Simulation summary

| Crystal | System | Theory | Remark | O 1s binding energy (referenced to the vacuum level of the adsorbate-free surface, calibrated to one measured line) [eV] | XPS chemical shift of O 1s from the substrate component [eV] | O 1s initial-state shift vs. the substrate line [eV] | Core-hole screening contribution to the O 1s BE shift relative to the substrate signal [eV] |
|---|---|---|---|---|---|---|---|
| a-HfO₂ (6.7 OH/nm²) | surface O atom (bonded to H and Hf, and to Zr of the adsorbate; 1.5 Å below the adsorbate-free surface's top heavy atom) beside the adsorbed product of the step O-H* + ZrCl4 → O-ZrCl3* + HCl, at a coverage of 0.84/nm² | r²SCAN ΔSCF on r²SCAN+rVV10 geometries | its lab check passed, but had no case like this; one small patch, and a learned potential made the glass; the product may have lower forms | 536.53 | 2.18 | 1.22 | 0.96 |